First-principles data

We ran r²SCAN on the (001) surface plane of strontium hexafluorotitanate [Fm-3m, cubic] (thickness t = 12.8 Å) and found that its electron affinity is 4.22 eV.
We ran HSE on the (100) surface of anti-B-sesquioxide-type Mg3N2 [C2/m] (15.3 Å film) and found that its electron affinity is 3.05 eV.
We ran HSEsol on a 2D sheet of palladium selenide (Pd2Se3) [Cmcm, orthorhombic] (layer count 3) and found that its electron affinity is 4.38 eV.
We ran optPBE-vdW on the (010) surface plane of indium gallium aluminum antimonide (InGa2Al2Sb5) [Cm, monoclinic] (thickness t = 8.8 Å) and found that its electron affinity is 4.08 eV.
We ran HISS+SOC on the (100) surface of Li4CuNBr2 [Immm] (3.6 Å film) and found that its electron affinity is 2.19 eV.
When the (010) surface plane of Al4GaAsSb4 [Imm2, orthorhombic] (thickness t = 10.7 Å) is calculated with HSE, the electron affinity is 4.04 eV.
We ran r2SCAN+rVV10 on a 2D sheet of CaOBr and found that its electron affinity is 4.41 eV.
We ran OFR2 on a (0001) surface slab of lithium nickel oxide (Li2NiO2) (approximately 10 Å thick) and found that its electron affinity is 1.04 eV.
We ran r2SCAN+rVV10 on the (010) surface of RhSbO4 [P21/c] (6.9 Å film) and found that its electron affinity is 5.75 eV.
When the (100) surface plane of BaSe2S [P-421m, tetragonal] (thickness t = 3.5 Å) is calculated with mTASK, the electron affinity is 2.30 eV.
When the (100) surface plane of ordered Mg0.5Zn0.5O [Pna21, orthorhombic] (thickness t = 5.7 Å) is calculated with r²SCAN, the electron affinity is 3.13 eV.
We ran vdW-DF-cx on a 2D sheet of Sn2MnO2Cl2 [C2/m, monoclinic] (layer count 2) (remark: not the ground state) and found that its electron affinity is 3.67 eV.
When the (11-20) surface plane of potassium hexafluoroiridate(V) [R-3m, rhombohedral] (thickness t = 11.4 Å) is calculated with HISS, the electron affinity is 7.00 eV.
When the (010) surface of RbHS [P21/m] (10.1 Å film) is calculated with r²SCAN, the electron affinity is 1.28 eV.
When the (010) surface plane of zinc bismuth oxide (ZnBi2O4) [C2/m, monoclinic] (thickness t = 3.4 Å) is calculated with HSE12s+SOC, the electron affinity is 3.45 eV.
When neutral V_O (next to 2 Pt and 1 Sn) in a sheet of tin platinum oxide (SnPtO4) (36-atom simulation cell) is calculated with GGA-PBEsol (remark: doubtful), the electron affinity is 5.80 eV.